First-principles data

r2SCAN ΔSCF on r2SCAN+rVV10 geometries gives a C atom (in C2H7O3Sn; bonded to 3 H and O; one of 2 alike) of the adsorbed product of the step O-Sn(OMe)3* + H2O → O-Sn(OH)(OMe)2* + MeOH (earlier: Sn(OMe)4 monomer binds at O-H and loses OMe as MeOH) on InGaZnO4 (amorphous, 6.9 surface OH per nm²) (surface concentration Γ = 0.86 nm⁻²) (remark: its lab check passed, but had no case like this; one small patch, and a learned potential made the glass; the surface is metastable, as it has a lower form; the product may have lower forms) a C 1s binding energy (referenced to the vacuum level of the adsorbate-free surface, calibrated to one measured line) of 290.97 eV.